DFT results

When an O vacancy holding one H (charge 0; as H on metal; the missing O was bonded to 1 In, 1 Ga and 1 Zn; nearest metals Zn at 1.7 Å, In at 2.1 Å, Ga at 2.5 Å, Zn at 3.2 Å and Zn at 3.5 Å) in amorphous InGaZnO4 (cooled at 270 K/ps) is calculated with HSE06 on r²SCAN geometries (remark: not checked against measurements; a learned potential made the glass; this form is never the stable one in HSE06), the standard deviation σ of the entire In, Ga and H hyperfine pattern in ESR is 123.0 mT, the standard deviation of the full EPR spectrum due to In, Ga and H hyperfine splittings excluding the largest-contributing nucleus is 9.8 mT and the participation ratio P of the spin distribution (~170-atom cell, whole cell = 1) is 0.041.